vdW-DF3-opt2 gives chalcopyrite AgGaS2 [I-42d] a formation enthalpy of -0.53 eV per atom. In experiments on it, the formation enthalpy is -302.8 kJ/mol (298 K, EMF).
DFT (PBE) predicts that thorium(IV) nitride [R-3m, rhombohedral] has a formation enthalpy of -1.58 eV per atom. In experiments on it, the formation enthalpy is -1300 kJ/mol (298 K).
DFT-LDA predicts that Ba2 Hg1 S5 [Pnma, orthorhombic] has a formation enthalpy of -1.24 eV per atom.
MS2 gives cubic perovskite barium iridate a formation enthalpy of -1.54 eV per atom.